Calculated properties

Crystal	Method	Remark	Energy of the substitutional O above the most stable state of O there [eV]	Energy of the interstitial O above the most stable state of O there [eV]
intragranular diffusion of O in bulk Cu	PBEsol	the same calculation in r2SCAN missed its lab check	0.25	0.00